Calculated properties

## ZrPt2Si2 (space group P4/nmm)
r2SCAN-L results
calculated band gap: 0.00 eV

## tetragonal Ba3LaAg4 (space group P4/mmm)
HISS results
calculated band gap: 0.00 eV

## tetragonal V3Cr2Ru (space group P4/mmm)
DFT (LDA) results
calculated band gap: 0.00 eV

## SrZn2As2, film with its surfaces parallel to the (100) planes, about 8 Å thick (on the ordered crystal's own axes), with Bi for the outermost As
SG4 results
calculated band gap: 0.00 eV